DFT results

Zr-Sc-Ru-Pd compound Zr3Sc3Ru2Pd4 (I4/mmm), under biaxial strain of +1.6% in the (110) plane, other dimensions fixed by r2SCAN+SOC -> density of states within about 0.4 eV of the Fermi level 0.649 states/eV per atom, energy relative to the unstrained cell 9.321 meV/atom, mean in-plane stress, positive in tension 4.931 GPa
Sn4SeS5 (Pm) by r2SCAN+rVV10 -> density of states within about 0.4 eV of the Fermi level 0.315 states/eV per atom, highest zone-centre vibration of the computed cell 286.1 cm⁻¹, energy of mixing from Sn2Se3 and Sn2S3 in the R-3m structure -0.780 meV/atom
FeIr3 (P4/mmm) by DFT (r2SCAN) -> density of states within about 0.4 eV of the Fermi level 0.918 states/eV per atom, largest spin moment on one atom 3.212 μB
Nb5Re (P4/mmm) by DFT (r2SCAN) -> density of states within about 0.4 eV of the Fermi level 0.885 states/eV per atom, highest zone-centre vibration of the computed cell 245.4 cm⁻¹
ordered Ba0.25Sr0.75ZnIn (Pm) by DFT (r2SCAN) -> density of states within about 0.4 eV of the Fermi level 0.505 states/eV per atom, highest zone-centre vibration of the computed cell 153.5 cm⁻¹, energy of mixing from BaZnIn and SrZnIn in the C2/m structure 4.921 meV/atom
Y6AlGaCN (F-43m) by MS-B86bl -> density of states within about 0.4 eV of the Fermi level 0.299 states/eV per atom, energy of mixing from Y6AlGaN2 and Y6AlGaC2 in the Fm-3m structure -11.43 meV/atom
Ga4Al2N4SbP (Cm) by N12 -> density of states within about 0.4 eV of the Fermi level 0.156 states/eV per atom
Pt4SO3 (I-42m) by rSCAN -> density of states within about 0.4 eV of the Fermi level 0.169 states/eV per atom